| crystal | symmetry | case | functional | remark | result |
|---|---|---|---|---|---|
| HfZr3O8 | I-42m | Ta substituting for Zr (site 2 of 2), 1 in 12 | WC | doubtful: it includes the strain energy of another functional's geometry | energy of substitution 3.4 eV |
| VPd(001) | P4/nmm | slab thickness = 11.9 Å | DFT-r2SCAN | doubtful | D(E) averaged from about 0.2 eV below to about 0.2 eV above EF 1.226 states/eV per atom |
| CsAgAu₂Se₂ | C2/m | - | DFT-r2SCAN | - | a-axis lattice constant 10.17 Å; lattice parameter b 6.500 Å; cell length c 5.882 Å |
| LaPdGa₄(110) | Cmcm | slab thickness = 12.5 Å | DFT-PBEsol | - | surface energy 1.2 J/m^2 |